DFT results

When the reaction O-La(C5H5)2* + H2O → O-La(C5H5)(OH)* + CpH (co-reactant's ligand exchange; following O-H* + LaCp3 → O-La(C5H5)2* + CpH; the grafted La is bonded to two O and two OH of the surface) on hydroxylated α-cristobalite SiO2(101) (single silanols, 4.9 OH/nm²) (1.63 nm² surface cell) is calculated with r2SCAN+rVV10, the newly formed La–O bond distance in the final state is 2.24 angstrom.